HSE06 + transition-state theory with r2SCAN prefactors gives interstitial H in amorphous In2O3 (in cells of 150 atoms) (number of atoms: 150, sample index: 1) (remark: a learned potential made the glass; the activation energy is too high, to judge by measurements on In-Ga-Zn oxides) a log10 diffusion coefficient (cm²/s) of the defect with charge +1 at T = 100 °C of -17.6, a log10 diffusion coefficient (cm²/s) of the defect with charge +1 at T = 200 °C of -14.2, a log10 diffusion coefficient (cm²/s) of the defect with charge +1 at T = 300 °C of -11.9 and a log10 diffusion coefficient (cm²/s) of the defect with charge +1 at T = 400 °C of -10.4. HSE06 + transition-state theory with r2SCAN prefactors predicts that interstitial H in amorphous In-Si oxide (In:Si = 14:1) (152-atom sample no. 5) (remark: a learned potential made the glass; the activation energy is too high, to judge by measurements on In-Ga-Zn oxides) has a log10 diffusion coefficient (cm²/s) of the defect with charge +1 at T = 100 °C of -19.4, a log10 diffusion coefficient (cm²/s) of the defect with charge +1 at T = 200 °C of -15.6, a log10 diffusion coefficient (cm²/s) of the defect with charge +1 at T = 300 °C of -13.2 and a log10 diffusion coefficient (cm²/s) of the defect with charge +1 at T = 400 °C of -11.5. DD-PBE0 + transition-state theory with r2SCAN prefactors gives H interstitial in 3:1:1 (In:Ga:Zn) amorphous In-Ga-Zn oxide (averaged across samples) (remark: a learned potential made the glass; the activation energy is too high, to judge by measurements) a log10 D (cm²/s) at 100 °C, E$_{F}$ at the CBM, with trapping in charge state -1 of -18.1. HSE06 (relaxed in HSE06) + transition-state theory with r2SCAN prefactors gives H interstitial in 1:1:1 (In:Ga:Mg) amorphous In-Ga-Mg oxide (averaged across samples) (remark: a learned potential made the glass; the activation energy is too high, to judge by measurements on In-Ga-Zn oxides) a log10 D (cm²/s) at 100 °C, E$_{F}$ at the CBM, with trapping in charge state -1 of -20.2, a log10 D (cm²/s) at 200 °C, E$_{F}$ at the CBM, with trapping in charge state -1 of -16.1, a log10 D (cm²/s) at 300 °C, E$_{F}$ at the CBM, with trapping in charge state -1 of -13.5 and a log10 D (cm²/s) at 400 °C, E$_{F}$ at the CBM, with trapping in charge state -1 of -11.6. HSE06 (relaxed in HSE06) + transition-state theory with r2SCAN prefactors predicts that H interstitial in 3:1:2 (In:W:Zn) amorphous In-W-Zn oxide (number of atoms: 155, sample index: 2) (remark: a learned potential made the glass; the activation energy is too high, to judge by measurements on In-Ga-Zn oxides) has a log10 D (cm²/s) at 100 °C, E$_{F}$ at the CBM, with trapping in charge state -1 of -22.4, a log10 D (cm²/s) at 200 °C, E$_{F}$ at the CBM, with trapping in charge state -1 of -17.8, a log10 D (cm²/s) at 300 °C, E$_{F}$ at the CBM, with trapping in charge state -1 of -14.7 and a log10 D (cm²/s) at 400 °C, E$_{F}$ at the CBM, with trapping in charge state -1 of -12.6. HISS + transition-state theory with r2SCAN prefactors predicts that H interstitial in amorphous In-Zn-O (In:Zn = 1:5) (number of atoms: 150, sample index: 5) (remark: a learned potential made the glass; the activation energy is too high, to judge by measurements) has a log10 diffusion coefficient (cm²/s) of the defect with charge +1 at T = 100 °C of -17.6 and a log10 diffusion coefficient (cm²/s) of the defect with charge +1 at T = 200 °C of -14.1. HISS + transition-state theory with r2SCAN prefactors predicts that an O vacancy in amorphous InGaZnO4 of low density (5.53 g/cm³) (168-atom sample no. 1) (remark: a learned potential made the glass; not checked against measurements) has a log10 diffusion coefficient (cm²/s) of the defect with charge +2 at T = 100 °C of -23.5 and a log10 diffusion coefficient (cm²/s) of the defect with charge +2 at T = 200 °C of -18.7. DD-PBE0 + transition-state theory with r2SCAN prefactors gives H interstitial in 2:3:1 (In:Ga:Zn) amorphous In-Ga-Zn oxide (number of atoms: 174, sample index: 3) (remark: a learned potential made the glass; the activation energy is too high, to judge by measurements) a log10 diffusion coefficient (cm²/s) of the defect with charge +1 at T = 100 °C of -16.8. HSE06 (relaxed in HSE06) + transition-state theory with r2SCAN prefactors predicts that an O vacancy in amorphous In-Ga oxide (In:Ga = 3:1) (180-atom sample no. 3) (remark: a learned potential made the glass; not checked against measurements) has a log10 D (cm²/s) at 100 °C, E$_{F}$ at the CBM, with trapping in charge state 0 of -18.4. DD-PBE0 + transition-state theory with r2SCAN prefactors gives an O vacancy in amorphous In-Zn oxide (In:Zn = 1:3) (mean over samples) (remark: a learned potential made the glass; not checked against measurements) a log10 diffusion coefficient (cm²/s) of the defect with charge +2 at T = 100 °C of -19.6, a log10 diffusion coefficient (cm²/s) of the defect with charge +2 at T = 200 °C of -15.7, a log10 diffusion coefficient (cm²/s) of the defect with charge +2 at T = 300 °C of -13.2 and a log10 diffusion coefficient (cm²/s) of the defect with charge +2 at T = 400 °C of -11.5. HISS + transition-state theory with r2SCAN prefactors gives H interstitial in amorphous In-Mg-O (In:Mg = 5:1) (number of atoms: 145, sample index: 4) (remark: a learned potential made the glass; the activation energy is too high, to judge by measurements on In-Ga-Zn oxides) a log10 diffusion coefficient (cm²/s) of the defect with charge +1 at T = 100 °C of -15.8, a log10 diffusion coefficient (cm²/s) of the defect with charge +1 at T = 200 °C of -12.7, a log10 diffusion coefficient (cm²/s) of the defect with charge +1 at T = 300 °C of -10.6 and a log10 diffusion coefficient (cm²/s) of the defect with charge +1 at T = 400 °C of -9.2. HISS + transition-state theory with r2SCAN prefactors predicts that an O vacancy in amorphous In-Zn oxide (In:Zn = 2:1) (168-atom sample no. 3) (remark: a learned potential made the glass; not checked against measurements; corrected for the glass's own relaxation; a lower path may be missing) has a log10 diffusion coefficient (cm²/s) of the defect with charge +2 at T = 100 °C of -19.9, a log10 diffusion coefficient (cm²/s) of the defect with charge +2 at T = 200 °C of -16.1, a log10 diffusion coefficient (cm²/s) of the defect with charge +2 at T = 300 °C of -13.6 and a log10 diffusion coefficient (cm²/s) of the defect with charge +2 at T = 400 °C of -11.8. r2SCAN + transition-state theory gives H interstitial in amorphous In-Ga-O (In:Ga = 2:1) (number of atoms: 180, sample index: 4) (remark: a learned potential made the glass; the activation energy is too high, to judge by measurements) a log10 diffusion coefficient (cm²/s) of the defect with charge +1 at T = 100 °C of -18.3, a log10 diffusion coefficient (cm²/s) of the defect with charge +1 at T = 200 °C of -14.9 and a log10 diffusion coefficient (cm²/s) of the defect with charge +1 at T = 300 °C of -12.7. HSE06 (relaxed in HSE06) + transition-state theory with r2SCAN prefactors gives H interstitial in 1:3:2 (In:Ga:Zn) amorphous In-Ga-Zn oxide (number of atoms: 168, sample index: 1) (remark: a learned potential made the glass; the activation energy is too high, to judge by measurements) a log10 diffusion coefficient (cm²/s) of the defect with charge +1 at T = 100 °C of -19.1 and a log10 diffusion coefficient (cm²/s) of the defect with charge +1 at T = 200 °C of -15.4. HSE06 + transition-state theory with r2SCAN prefactors predicts that H interstitial in amorphous In-W-O (In:W = 5:1) (averaged across samples) (remark: a learned potential made the glass; the activation energy is too high, to judge by measurements on In-Ga-Zn oxides) has a log10 diffusion coefficient (cm²/s) of the defect with charge +1 at T = 100 °C of -18.9, a log10 diffusion coefficient (cm²/s) of the defect with charge +1 at T = 200 °C of -15.2, a log10 diffusion coefficient (cm²/s) of the defect with charge +1 at T = 300 °C of -12.7 and a log10 diffusion coefficient (cm²/s) of the defect with charge +1 at T = 400 °C of -11.0. HSE06 (relaxed in HSE06) + transition-state theory with r2SCAN prefactors predicts that H interstitial in amorphous Sn-Zn-O (Sn:Zn = 1:2) (number of atoms: 154, sample index: 5) (remark: a learned potential made the glass; the activation energy is too high, to judge by measurements on In-Ga-Zn oxides) has a log10 diffusion coefficient (cm²/s) of the defect with charge +1 at T = 100 °C of -15.5, a log10 diffusion coefficient (cm²/s) of the defect with charge +1 at T = 200 °C of -12.5, a log10 diffusion coefficient (cm²/s) of the defect with charge +1 at T = 300 °C of -10.6 and a log10 diffusion coefficient (cm²/s) of the defect with charge +1 at T = 400 °C of -9.2. HSE06 (relaxed in HSE06) + transition-state theory with r2SCAN prefactors gives interstitial H in amorphous In-Ge oxide (In:Ge = 5:1) (mean over samples) (remark: a learned potential made the glass; the activation energy is too high, to judge by measurements on In-Ga-Zn oxides) a log10 diffusion coefficient (cm²/s) of the defect with charge +1 at T = 100 °C of -16.7, a log10 diffusion coefficient (cm²/s) of the defect with charge +1 at T = 200 °C of -13.6, a log10 diffusion coefficient (cm²/s) of the defect with charge +1 at T = 300 °C of -11.5 and a log10 diffusion coefficient (cm²/s) of the defect with charge +1 at T = 400 °C of -10.1. HSE06 + transition-state theory with r2SCAN prefactors predicts that interstitial H in amorphous In-Zn oxide (In:Zn = 1:1) (162-atom sample no. 3) (remark: a learned potential made the glass; the activation energy is too high, to judge by measurements) has a log10 diffusion coefficient (cm²/s) of the defect with charge +1 at T = 100 °C of -15.7. r2SCAN + transition-state theory predicts that hydrogen interstitial in a-SnO$_{2}$ (number of atoms: 156, sample index: 1) (remark: a learned potential made the glass; the activation energy is too high, to judge by measurements on In-Ga-Zn oxides) has a log10 diffusion coefficient (cm²/s) of the defect with charge +1 at T = 100 °C of -17.7, a log10 diffusion coefficient (cm²/s) of the defect with charge +1 at T = 200 °C of -14.3, a log10 diffusion coefficient (cm²/s) of the defect with charge +1 at T = 300 °C of -12.1 and a log10 diffusion coefficient (cm²/s) of the defect with charge +1 at T = 400 °C of -10.6. r2SCAN + transition-state theory gives interstitial H in amorphous In-Ga-Sn-Zn oxide (In:Ga:Sn:Zn = 2:1:1:2) (145-atom sample no. 4) (remark: a learned potential made the glass; the activation energy is too high, to judge by measurements on In-Ga-Zn oxides) a log10 diffusion coefficient (cm²/s) of the defect with charge +1 at T = 100 °C of -18.1, a log10 diffusion coefficient (cm²/s) of the defect with charge +1 at T = 200 °C of -14.5, a log10 diffusion coefficient (cm²/s) of the defect with charge +1 at T = 300 °C of -12.2 and a log10 diffusion coefficient (cm²/s) of the defect with charge +1 at T = 400 °C of -10.6. HSE06 (relaxed in HSE06) + transition-state theory with r2SCAN prefactors gives interstitial H in amorphous In-Ga-Zn oxide (In:Ga:Zn = 4:1:1) (174-atom sample no. 6) (remark: a learned potential made the glass; the activation energy is too high, to judge by measurements) a log10 diffusion coefficient (cm²/s) of the defect with charge +1 at T = 100 °C of -21.0, a log10 diffusion coefficient (cm²/s) of the defect with charge +1 at T = 200 °C of -16.5, a log10 diffusion coefficient (cm²/s) of the defect with charge +1 at T = 300 °C of -13.5 and a log10 diffusion coefficient (cm²/s) of the defect with charge +1 at T = 400 °C of -11.5. HSE06 + transition-state theory with r2SCAN prefactors gives interstitial H in amorphous In-Ga-Zn oxide (In:Ga:Zn = 3:2:1) (174-atom sample no. 1) (remark: a learned potential made the glass; the activation energy is too high, to judge by measurements) a log10 diffusion coefficient (cm²/s) of the defect with charge +1 at T = 100 °C of -16.5, a log10 diffusion coefficient (cm²/s) of the defect with charge +1 at T = 200 °C of -13.4, a log10 diffusion coefficient (cm²/s) of the defect with charge +1 at T = 300 °C of -11.4 and a log10 diffusion coefficient (cm²/s) of the defect with charge +1 at T = 400 °C of -10.0. HISS + transition-state theory with r2SCAN prefactors predicts that H interstitial in 5:1:6 (In:Ga:Zn) amorphous In-Ga-Zn oxide (number of atoms: 162, sample index: 7) (remark: a learned potential made the glass; the activation energy is too high, to judge by measurements) has a log10 D (cm²/s) at 200 °C, E$_{F}$ at the CBM, with trapping in charge state -1 of -15.2.